optPBE-vdW run on ordered BeSn0.5Ge0.5PAs (C2) finished: hole conductivity effective mass (directional harmonic mean) = 0.189 m_0, highest Gamma-point phonon wavenumber of the calculated cell = 547.8 cm⁻¹, energy relative to the composition-weighted average of BeSnPAs and BeGePAs in their I212121 forms = 10.56 meV/atom